Simulation summary

formula  symmetry  method  result  lab value
cubic LuIrSb  F4̄3m  DFT-r2SCAN  magnetization M 0.00 μB per atom  -
trigonal Hf₃Si₂N₆ (0001)  P3̄m1  DFT-r2SCAN  vacuum work function 4.83 eV  -
orthorhombic WFeP (0 1 2)  Pnma  DFT-r2SCAN  vacuum work function 4.40 eV  -
orthorhombic BOF  Pca2₁  r²SCAN+D4  ΔEf -2.77 eV atom⁻¹  B3O3F3 (phase not stated): formation enthalpy = -2454 kJ/mol (298.15 K, solution calorimetry)